Computed values

## wurtzite zinc oxide, Li_Zn-V_O, charge -1, atom: Li with 3 O at 1.90 to 1.91 Å, part of the defect
HSE06 ΔSCF on r2SCAN geometries results
remark: such values missed their lab check, which had only other elements
core-level Li 1s binding-energy shift (relative to Li on Zn's site at charge -1): 0.49 eV

## IGZO (space group P2/m), Li_Zn-Sn_In, Ga and Zn ordered in rows, charge 0, on the In site with 6 O at 2.17 to 2.23 Å, atom: Li with 5 O at 1.96 to 2.42 Å, part of the defect
HSE06 ΔSCF on r2SCAN geometries results
remark: such values missed their lab check, which had only other elements
core-level Li 1s binding-energy shift (relative to Li on Zn's site at charge -1): 0.35 eV